Hf4Ir4Mo3WZr4 (No. 215), (001)-plane biaxial strain: +3%, cell clamped out of plane | r2SCAN+SOC | density of states N(E) averaged over approximately E_F ± 0.4 eV 0.822 states/eV per atom | strain energy E_s 42.30 meV per atom | mean in-plane normal stress in the tension-positive convention 11.88 GPa
CaFeP2Rh (No. 22), I-4m2 ordered phase | HSEsol | density of states N(E) averaged over approximately E_F ± 0.4 eV 0.228 states/eV per atom
Al6NiTi (No. 5) | DFT (LDA) | density of states N(E) averaged over approximately E_F ± 0.4 eV 0.418 states/eV per atom
Co2PdSe4 (P1), P1 order | HSEsol | density of states N(E) averaged over approximately E_F ± 0.4 eV 0.280 states/eV per atom
Hg5S3Se2SnTe (No. 8) | WC | density of states N(E) averaged over approximately E_F ± 0.4 eV 0.193 states/eV per atom
C6TiW3Zr2 (No. 99) | DFT-r2SCAN | density of states N(E) averaged over approximately E_F ± 0.4 eV 0.367 states/eV per atom
CoSe (No. 225) | DFT-r2SCAN | density of states N(E) averaged over approximately E_F ± 0.4 eV 0.966 states/eV per atom | maximum zone-centre phonon frequency ω_max of the modelled cell 186.8 1/cm
SSeSn (No. 127) | DFT (LDA) | density of states N(E) averaged over approximately E_F ± 0.4 eV 0.139 states/eV per atom